Computed values

low-density a-InGaZnO4 (ρ = 5.53 g/cm³), O atom (bonded to 3 In and 1 Zn; 3.78 Å from the defect) at interstitial H (charge +1; as a hydroxyl; nearest metals Zn at 2.4 Å, In at 2.6 Å, In at 2.7 Å, Ga at 2.9 Å and In at 3.4 Å) by HSE06 on r2SCAN geometries (remark: such values missed their lab check; a learned potential made the glass; includes a lasting rearrangement of the glass) -> ¹⁷O quadrupole coupling constant (C_Q) 2.28 MHz